DFT results

| Compound | Space group | Functional | Volume-normalised absorption cross-section of a small spherical particle in water over 400–700 nm [μm²/μm³] | Volume-normalised absorption cross-section of a small spherical particle in water over 700–1350 nm [μm²/μm³] |
|---|---|---|---|---|
| Sc-Hf-Zn compound ScHf₃Zn₄ | Pmmm | DFT-r2SCAN | 14 | 3.9 |
| Sc-Ni-In compound ScNi₅In₇ | Imm2 | DFT-r2SCAN | 13 | 6.0 |
| Ta₃GaB₂ (tantalum gallium boride) | P6₃/mmc | DFT-r2SCAN | 12 | 4.7 |
| Ba3Co4Ge4 | I-43m | DFT-r2SCAN | 19 | 5.4 |
| Co-Pt compound Co₂Pt | Cmcm | DFT-r2SCAN | 11 | 3.1 |
| Nb₂NiS₆ (niobium nickel sulfide) | C2/m | r2SCAN+rVV10 | 8.9 | 3.7 |
| Co-Pd-Au compound CoPd₆Au | P4/mmm | DFT-r2SCAN | 16 | 3.4 |
| Ca2Pt2Si | C2/c | DFT-r2SCAN | 20 | 5.1 |
| Mg8Pt2Cu | C2/m | DFT-r2SCAN | 21 | 2.8 |
| V₂AuN (vanadium gold nitride) | R-3m | DFT-r2SCAN | 14 | 4.3 |
| YTeS | Immm | r2SCAN+rVV10 | 16 | 2.1 |
| Li-Au-Hg-In compound Li₃AuHg₂In₃ | P-62m | DFT-r2SCAN | 12 | 4.2 |